The etch step (*Si)(*SiH)SiF2 + HF(g) + NH3(g) → (*SiH)SiF3 + *SiH + NH3(g) (HF breaking the Si-Si back bond, with NH3 as the proton's relay; once the site has reacted with 1 HF) on H-terminated Si(110) (one H per surface Si atom) (computational cell spanning 1.25 nm² in the surface plane) was studied in HSE06-D3(BJ)//r2SCAN+rVV10 with a ωB97M-V cluster correction (remark: r2SCAN+rVV10 missed its lab check on barriers), where its activation barrier (from an intermediate) equals 0.12 eV, its TS energy relative to isolated reactants equals -0.83 eV, its ΔE‡_rev (adsorbed products → TS) equals 1.43 eV and its overall Ea (max. rise from any state to a later one, incl. desorption) equals 0.24 eV.
Within HISS, N on O's site in amorphous In-Ga-Zn oxide (In:Ga:Zn = 2:3:1) (at an O site originally bonded to Ga at 1.91 Å, Zn at 1.95 Å, Zn at 1.98 Å, In at 2.20 Å, Fermi level at the conduction band minimum, against ½N2 and ½O2) (remark: a learned potential made the glass; not checked against measurements, and a related check on crystals missed; one site in one model) is found to have a ΔEf (charge -1) of 2.96 eV.
The reaction Ru(chd)(CO)3 → Ru(chd)(CO)2* + CO* (Ru(chd)(CO)3 = tricarbonyl(1,3-cyclohexadiene)ruthenium) on Pt(111) (clean surface) (cell footprint 1.07 nm²) was studied in r2SCAN+rVV10 (remark: its electronic state is in doubt), where its lower bound on the magnitude of the imaginary vibrational frequency at the transition state equals 110 cm^-1 and its ZPE correction to the transition-state energy, relative to the separated reactants equals -0.01 eV.
polar orthorhombic HfO₂ with Ce substituting for 12.5% of the cations ((001) film, 0% epitaxial strain, one Hf₂₈Ce₄O₆₄ SQS supercell) was studied in PBEsol (remark: not checked against measurements), where its a-axis lattice parameter equals 5.266 Å, its unit-cell parameter b equals 5.071 Å and its lattice constant c equals 5.103 Å.
Within r2SCAN+rVV10, polar orthorhombic (Pca21) ZrO₂ with Er on 6.25% of the cation sites and compensating vacancies on 1.56% of the O sites ((001) film, 0% epitaxial strain, one Zr₃₀Er₂O₆₃ SQS supercell) (remark: not checked against measurements) is found to have an a-axis lattice parameter of 5.279 Å, a unit-cell parameter b of 5.075 Å and a lattice constant c of 5.110 Å.
Si₂H₆ adsorbed on I-precovered (5.2 nm⁻²) Si-terminated NbSi₂(101̄2) (1.53 nm² of surface per periodic cell) was studied in optB88-vdW//rev-vdW-DF2 (remark: the same calculation in rev-vdW-DF2 missed its lab check on clean surfaces; the surface itself rearranges; an adsorbed state may be short-lived; it may split as it lands; it binds differently on the clean surface), where its ΔE_ads relative to the clean surface (positive = weaker adsorption) equals 0.26 eV.
The etch step (*Ge)2(*GeH)GeH + HF(g) → (*Ge)(*GeH)GeHF + *GeH (HF breaking the Ge-Ge back bond) on (100) germanium with a 2×1 dimer reconstruction and every dimer atom singly H-terminated (computational cell spanning 1.28 nm² in the surface plane) was studied in RPBE//r2SCAN+rVV10 (remark: r2SCAN+rVV10 missed its lab check on barriers), where its energy barrier from the adsorbed reactants to the transition state equals 1.67 eV, its TS energy relative to isolated reactants equals 1.68 eV and its activation energy of the reverse reaction equals 1.02 eV.
Within r2SCAN, a Ga atom (with a share of the trapped electrons; neighbours O at 1.87, 1.91 and 1.95 Å; nearest metal In at 2.63 Å; 1.64 Å from the defect) at an O vacancy holding one H (charge -1; as H on metal; the missing O was bonded to 2 In and 2 Zn; nearest metals Ga at 1.6 Å, In at 1.6 Å, Zn at 2.1 Å, Ga at 3.2 Å and Zn at 3.4 Å) in amorphous In-Ga-Zn oxide (In:Ga:Zn = 3:1:1) (remark: such values missed their lab check; a learned potential made the glass; it may ionize in a larger cell; metals trap two of the electrons, and in HSE06 such forms are almost never as stable as charge +1) is found to have a ⁷¹Ga quadrupolar coupling constant C_Q of -18.5 MHz and an asymmetry parameter of the nuclear quadrupole interaction of 0.61.
the aqueous oxidation of the Si-H bond of Si(OH)2F-H by peracetic acid (3 further explicit waters, etchant at 1 mol/L, an alternative to the lowest path found, multistep oxidation) was studied in PBE0-D3(BJ)/SMD//B3LYP-D4 (remark: this method missed its lab check), where its overall free-energy barrier ΔG‡ (25 °C, largest climb from the reactants or any earlier minimum) equals 80.6 kJ mol⁻¹.
One N2 molecule in amorphous phase of Si₂N₂O was studied in r2SCAN on r2SCAN+rVV10 geometries (remark: not checked against measurements; a learned potential made the glass; for the intact gas, which may also react with the glass), where its overall permeation barrier along the optimal minimum-energy path (MEP) through the glass, referenced to the isolated gas species (5-cell median) equals 4.74 eV and its median diffusion barrier over 5 cells (highest point on the lowest-barrier path through the glass, relative to the lowest-energy site) equals 3.82 eV.
A freestanding nanowire (growth direction [111], diameter 0.64 nm) of CoAl (cobalt monoaluminide) (Pm3̄m, cubic) (14-atom Al₇Co₇ repeat unit, axial transport at 300 K) was studied in RPBE on rescaled PBEsol geometries (remark: not checked against measurements), where its ballistic conductance Gb with EF shifted by -0.2 eV equals 3.42 G₀, its ballistic conductance Gb with EF shifted by -0.1 eV equals 2.50 G₀, its ballistic conductance Gb with EF shifted by +0.1 eV equals 4.74 G₀ and its ballistic conductance Gb with EF shifted by +0.2 eV equals 4.82 G₀.
P substituting for Si at the coincidence interface of Si-terminated CoSi2(111) with two sheets of graphene (most stable site, one solute atom per 1.10 nm², matched at 3:7 surface cells, rotated by 10.9°, graphene strained by 0.1% and 0.1%) was studied in r2SCAN+rVV10 (remark: an idealized interface, with no sites tried inside the graphene), where its r_min(P–Co) measured from the solute equals 2.21 Å, its r_min(P–Si) measured from the solute equals 2.61 Å, its Bader charge of the P solute equals -0.36 e and its V_Voronoi of the P solute equals 18.7 Å^3.
Within a collision-limit estimate on PBE0-D3(BJ), the gas-phase reaction Zr(NMe2)(OH)3 → Zr(OH)3 + NMe2 (remark: not checked against measurements) is found to have a log10 of the upper-bound first-order rate constant (s⁻¹) in the high-pressure limit at 200 °C of -18.9, a log10 of the upper-bound first-order rate constant (s⁻¹) in the high-pressure limit at 300 °C of -12.4 and a log10 of the upper-bound first-order rate constant (s⁻¹) in the high-pressure limit at 400 °C of -7.8.
Within r2SCAN+rVV10, the reaction N-H* + MoOCl4 → N-MoCl4(OH)* on AlN(0001), with NH2 on three in four of the top Al atoms and NH3 on the rest (1.00 nm² cell) (remark: not checked against measurements; other bonds change too; the polar slab has an unscreened field) is found to have a reaction energy before product desorption, relative to the separated reactants, with the surface annealed of -0.75 eV.
gaseous Rh(C2H4)2⁺ (singlet, cation of: bis(ethylene)rhodium) was studied in ωB97X-D3(BJ) (remark: a ground state's spin is unsure), where its center-to-ligand Rh-C separation equals 2.064 Å and its C2H4-Rh-C2H4 angle equals 99 degrees.
Within LAK on r2SCAN geometries, a Ga atom (bonded to 4 O at 1.81 to 1.91 Å) in amorphous 2:1:2 indium-gallium-zinc oxide (defect-free quenched configuration #1) (remark: such values missed their lab check; a learned potential made the glass) is found to have a ⁷¹Ga quadrupolar coupling constant C_Q of -14.3 MHz.